HSE12s run on monoclinic In2B2PAs3 in Cm, #8, (010) slab, thickness t = 5.6 Å finished: computed E_gap = 0.44 eV
OFR2 run on LaIrAuGa2 in P4/nmm finished: computed E_gap = 0.00 eV
DFT (PBEsol) run on WIr, (110) surface slab, ~8 Å thick, outermost Ir replaced by Rh finished: computed E_gap = 0.00 eV
hybrid DFT (HSE06) run on MgRuO4 in P2/c, (001) surface, 10.1 Å film (remark: doubtful) finished: computed E_gap = 0.58 eV